Crystal; Symmetry; System; Method; Result
tetragonal Zr₃TiO₈; I4̄2m; neutral vacant oxygen site (VO) (4-fold site), supercell size: 24 atoms, reference: pure elements; DFT-PBEsol; formation energy 5.68 eV
hexagonal Co₃Ru(0001); P6₃/mmc; film thickness 8.0 Å; DFT-PBE; vacuum work function 5.06 eV